- polar orthorhombic (Pca21) Hf<sub>0.5</sub>Zr<sub>0.5</sub>O<sub>2</sub> with Al on 6.25% of the cation sites and Ta on 6.25% of the cation sites, (001) film, 0% biaxial strain, one Hf<sub>14</sub>Zr<sub>14</sub>Al<sub>2</sub>Ta<sub>2</sub>O<sub>64</sub> SQS: r2SCAN+rVV10 average AIM (Bader) charge of Al 2.60 e, average AIM (Bader) charge of Hf 2.73 e, average AIM (Bader) charge of Zr 2.69 e, average AIM (Bader) charge of Ta 3.04 e, average AIM (Bader) charge of O -1.36 e
- CF<sub>3</sub>C(O)O adsorbed on the Ir(100) surface: RPBE//rev-vdW-DF2 (remark: the same calculation in rev-vdW-DF2 missed its lab check) ΔE<sub>form</sub> (ref. H<sub>2</sub>O(g), CH<sub>4</sub>(g), HF(g), H<sub>2</sub>(g)) 5.05 eV
- YF<sub>3</sub>(s) in Pnma, etch reaction YF3(s) + 3 H(Me2amd)(g) → Y(Me2amd)3(g) + 3 HF(g) (Me2amd = N,N'-dimethylacetamidinate): RPBE//r2SCAN+rVV10 (remark: only r2SCAN+rVV10 has a lab check's verdict) energy of the overall reaction per atom removed 4.33 eV
- In-Ga-Zn oxide (amorphous, 2:3:1 metal atomic ratio), Zn atom (bonded to 4 O; 3.56 Å from the defect) at an O vacancy with one H 2.0 Å away (charge -1; as H on metal; the missing O was bonded to 1 In and 2 Ga; the metals nearest to the vacant site are In at 1.5 Å, Ga at 2.0 Å, Ga at 2.6 Å, Zn at 3.3 Å and Ga at 3.4 Å): r2SCAN meta-GGA (remark: such values missed their lab check; a learned potential made the glass; it may ionize in a larger cell; metals trap two of the electrons, and in HSE06 such forms are almost never as stable as charge +1) zinc-67 quadrupolar coupling C_Q -24.0 MHz, electric field gradient asymmetry parameter 0.44
- amorphous GaZnO_x (Ga/Zn = 5/1), Ga atom (bonded to 4 O; 2.87 Å from the defect) at an O vacancy holding two H (charge +2; as one H on metal and a hydroxyl; the missing O was bonded to 2 Ga and 1 Zn; nearest metals Ga at 1.8 Å, Ga at 2.1 Å, Zn at 2.5 Å, Ga at 2.9 Å and Ga at 3.1 Å): r2SCAN meta-GGA (remark: such values missed their lab check; a learned potential made the glass) ⁷¹Ga quadrupole coupling constant (C_Q) 12.9 MHz, electric field gradient asymmetry parameter 0.47
- cubic CoSi<sub>2</sub> in Fm-3m, cubic, (111) cleavage with Cr replacing Co atoms at the fracture plane, fluorite-type structure, 2.05 Cr per nm² (1 per 4 primitive surface cells), charge-neutral cell, cleaved between atomic planes 1.53 Å apart, Si-terminated on both sides: r2SCAN meta-GGA largest site magnetic moment with the two halves moved rigidly far apart 2.14 Bohr magnetons
- amorphous Ga-Zn oxide (Ga:Zn = 1:2), O atom (bonded to 1 Ga and 3 Zn; 3.07 Å from the defect) at an O vacancy holding one H (charge -1; as H on metal; the missing O was bonded to 3 Ga; nearest metals Ga at 1.5 Å, Ga at 1.9 Å, Ga at 2.0 Å, Zn at 2.5 Å and Zn at 3.4 Å): r2SCAN meta-GGA (remark: not checked against measurements; a learned potential made the glass; it may ionize in a larger cell; metals trap two of the electrons, and in HSE06 such forms are almost never as stable as charge +1; without the cell's charged background, about 0.2 eV higher per unit of positive charge; with the core hole its sign may differ) initial-state ΔBE(O 1s) vs. the O mean in the defect-free film 0.14 eV, initial-state chemical shift of the O 1s XPS binding energy from the same atom's defect-free value 0.05 eV
- WO<sub>3</sub>(001) (monoclinic, clean surface), band of the Mo-Cl stretch of Cl bonded to Mo (mixed with the W-O stretch of O bonded to Mo and W; one mode per cell) at the reacting site after the step MoO2Cl2 → MoO2Cl* + Cl*, simulation cell of 1.1 nm²: DFT (PBEsol) (remark: not checked against measurements; the product may have lower forms; rough, from few k-points) I<sub>IR</sub> per cell (in-plane, x + y) 35 km/mol
- β-Si<sub>3</sub>N<sub>4</sub>, substitutional Se on the N site, charge -2, spin 1/2, on the N site with 3 Si at a mean 1.74 Å, about C1 symmetry, nucleus: Se with 3 Si at 2.33 to 2.75 Å, part of the defect, 2.33 Å from the atom with the most spin: HSE06 hybrid DFT (remark: this charge is never the stable one) net unpaired spin inside the atomic Voronoi polyhedron 0.139 electrons, s-orbital spin population in the atom's PAW sphere 0.002 electrons, p-orbital spin population in the atom's PAW sphere 0.091 electrons, d-orbital spin population in the atom's PAW sphere 0.003 electrons
- rhombohedral ZnInGaO<sub>4</sub> in R3m, rhombohedral, substitutional Sb on the In site, ordered host, 1×10²⁰ defects per cm³ in charge state +2, excluding free-carrier scattering: HSE06 (partly with r2SCAN force constants) + T-matrix and Boltzmann transport (remark: the same calculation in r2SCAN missed its lab check on dopants that give free carriers; the defect's scattering is probably a little low; the real, disordered material conducts heat much less well) average phonon-defect scattering rate at 0.5 THz due to force-constant changes only 0.015 ns⁻¹, average phonon-defect scattering rate at 1 THz due to force-constant changes only 0.22 ns⁻¹, average phonon-defect scattering rate at 1.5 THz due to force-constant changes only 1.0 ns⁻¹, average phonon-defect scattering rate at 2 THz due to force-constant changes only 3.3 ns⁻¹
- polar orthorhombic (Pca21) ZrO<sub>2</sub> with Mg on 3.12% of the cation sites and Ta on 6.25% of the cation sites, stress-free, single Zr<sub>29</sub>Ta<sub>2</sub>MgO<sub>64</sub> special quasirandom structure, collective polarization reversal through the Pbcm intermediate with oxygen crossing the cation planes: HSE06 on r2SCAN+rVV10 geometries calculated energy band gap (at the transition state) 5.19 eV
- In-Ga-Zn oxide (amorphous, 1:3:6 metal atomic ratio), In atom (neighbours O at 2.12, 2.14, 2.18 and 2.20 Å; H at 1.84 Å; nearest metal Zn at 3.24 Å; 1.84 Å from the defect) at an O vacancy holding two H (charge 0; as two H on metals; the missing O was bonded to 3 In and 1 Zn; nearest metals Zn at 2.3 Å, In at 2.3 Å, In at 2.4 Å, In at 2.5 Å and In at 3.0 Å): LAK ΔSCF on r2SCAN geometries (remark: not checked against measurements; a learned potential made the glass) XPS chemical shift ΔE<sub>b</sub> of the In 3d level relative to its mean in the defect-free film 0.39 eV
- second transition state in the aqueous oxidation of the Si-B bond of SiH2(OH)-BH3⁻ (a cluster model of boron-doped silicon) by H2SO5, 3 further explicit waters, etchant at 1 mol/L, its parts already together, multistep oxidation; at this point: Si-O forms and H transfer: B3LYP-D4/C-PCM Si–B_LG distance (LG: leaving group) 2.211 Å, magnitude of the imaginary frequency ν‡ 468 cm^-1, bond-forming Si–O distance 2.045 Å, attack angle relative to the bond to the leaving group 79 deg
- Al2O3 on In0.5Ga0.5As(110), As dangling bond (backed by two Ga and one In) with added F (charge -2; 0.7 Å into the amorphous Al2O3 from the interface; nearest its centre are As at 1.5 Å, F at 1.5 Å and Al at 1.5 Å) in a stack: PBEsol on HSE06 geometries (remark: atoms' shifts narrowly missed their lab check; one small model of the interface; the alloy is an ordered stand-in; the passivant doesn't stay bonded at the defect; the defect has rebonded away from its first site) initial-state contribution to the defect-induced Al 2p binding-energy shift ΔE<sub>B</sub> of an individual atom 3.8 Å from the defect center (algebraically higher of 2 distinct shifts at that distance) -0.54 eV, defect-induced initial-state O 1s core-level shift for one atom 3.9 Å from the defect center -0.77 eV, defect-induced initial-state In 3d core-level shift for one atom 4.0 Å from the defect center -0.38 eV, defect-induced initial-state O 1s core-level shift for one atom 4.1 Å from the defect center -0.93 eV, defect-induced initial-state Al 2p core-level shift for one atom 4.1 Å from the defect center -0.51 eV, defect-induced initial-state Al 2p core-level shift for one atom 4.2 Å from the defect center -0.60 eV
- amorphous GaZnO_x (Ga/Zn = 1/5), O atom (bonded to 4 Zn; 2.71 Å from the defect) at an O vacancy with one H 2.8 Å away (charge -1; as H on metal; the missing O was bonded to 1 Ga and 2 Zn; the metals nearest to the vacant site are Zn at 1.5 Å, Ga at 1.6 Å, Zn at 1.9 Å, Zn at 3.2 Å and Zn at 3.5 Å): LAK on r2SCAN geometries (remark: such values missed their lab check; a learned potential made the glass; metals trap two of the electrons, and in HSE06 such forms are almost never as stable as charge +1) ¹⁷O C_Q 3.12 MHz
- polar orthorhombic (Pca21) HfO2 with La on 6.25% of the cation sites and compensating vacancies on 1.56% of the O sites, with the dopants filling adjacent cation planes in turn, normal to the polar phase's b axis, stress-free, Hf30La2O63 cell, uniform polarization reversal through the tetragonal structure: r2SCAN meta-GGA (remark: the same calculation in r2SCAN+rVV10 missed its lab check; the tetragonal structure is distorted; real films switch at far lower fields) ideal coercive field from the steepest point of the switching energy profile, forward 27.8 MV/cm, E<sub>c</sub>,int from the path's maximum slope, backward direction 14.9 MV/cm
- vitreous SrTiO<sub>3</sub>, reaction Sr-O + H2 → Sr-H + H-O of one molecule with one Sr-O bond, for one 2.54 Å bond chosen for a low-energy transition state, attacked Sr bonded to 7 O, leaving O bonded to 1 Ti and 3 Sr at 100°, 104° and 146° to that bond: r2SCAN+rVV10 (remark: not checked against measurements; a learned potential made the glass; other bonds change too; the search is unsure in glasses with a metal) energy of the pre-reaction complex relative to the gas-phase molecule and the bare glass 0.03 eV
- cubic RuSi in Pm-3m, cubic, substitutional Ti on the Ru site, rich limits from the elemental reference phases or the onset of spontaneous vacancy formation, neglecting secondary compound phases: optB86b-vdW on r2SCAN geometries (remark: not checked against measurements) Ti impurity formation energy in the Ru-rich limit, referenced to bulk Ti 0.56 eV, Ti impurity formation energy in the Si-rich limit, referenced to bulk Ti -0.05 eV
- one vanadium atom on free-standing monolayer 1H-MoSe<sub>2</sub> with a vacancy of one molybdenum and all its six selenium neighbours: RPBE on r2SCAN+rVV10 geometries (remark: not checked against measurements; the top is a crossing of two electronic states; the empty opening is metastable; leaving the opening costs more) penetration barrier through the sheet from the most stable site 0.79 eV
- rutile GeO<sub>2</sub>, substitutional Sc on the Ge site, charge 0, spin 1/2, about Cs symmetry, nucleus: O with 2 Ge at 1.95 to 1.97 Å and 1 Sc at 2.16 Å, with the most spin: HSE06 hybrid DFT p-orbital spin population in the atom's PAW sphere 0.637 electrons
- H interstitial near the amorphous HfO<sub>2</sub>/amorphous Al<sub>2</sub>O<sub>3</sub> interface, 2.7 Å from interface 1 in a-HfO<sub>2</sub>, bonded to 1 O for q = +1 and to 2 Hf for q = -1: HSE06 hybrid DFT (remark: one site in one model; includes a wider rearrangement of the stack; its depth differs with its charge; this method missed its lab check) ε(+1/-1) − E<sub>VBM</sub>, a-HfO<sub>2</sub> 3.64 eV, separation between the amorphous HfO<sub>2</sub> conduction-band edge and the +1/-1 trap level, E<sub>C</sub> − E<sub>t</sub> 1.92 eV, ε(+1/-1) − E<sub>VBM</sub>, a-Al<sub>2</sub>O<sub>3</sub> 3.80 eV, separation between the amorphous Al<sub>2</sub>O<sub>3</sub> conduction-band edge and the +1/-1 trap level, E<sub>C</sub> − E<sub>t</sub> 1.64 eV
- free-standing (101) slab of tetragonal (P42/nmc) ZrO<sub>2</sub> with 6 cation layers, orientation given for a 3.6 × 3.6 × 5.2 Å bulk cell, uncapped, indium doping in the second cation plane, 2 In in place of Zr with 1 oxygen vacancy per 45 Å² cell: one-shot HSE06 on r2SCAN+rVV10 orbitals and geometries (remark: not checked against measurements) doping energy per In atom, bixbyite In<sub>2</sub>O<sub>3</sub> source and m-ZrO<sub>2</sub> sink 0.200 eV per In
- O/Ru(0001) at θ = 1/4 ML, hcp hollow sites, (2×2), band of the C-C stretch of CH bonded to two C and Ru (mixed with the bend of CH bonded to two C and two Ru; bend of CH bonded to two C and Ru; the 2nd highest in wavenumber of 3 such; one mode per cell) at the reacting site after the step RuCp2 → C10H9Ru* + H* (RuCp2 dissociates at a C-H bond of a ring), simulation cell of 1.0 nm²: DFT (PBEsol) (remark: not checked against measurements; the product may have lower forms) I<sub>IR</sub> per cell (E ⊥ surface) 0.1 km/mol
- atomic Cl adsorbed on Si-terminated Mo3Si(110) precovered with 8.9 C per nm², 1.35 nm² cell: rev-vdW-DF2 (remark: the surface itself rearranges; may include a further rebuilding of the surface) shortest Cl-Si distance (adsorbate Cl, surface Si) 2.08 Å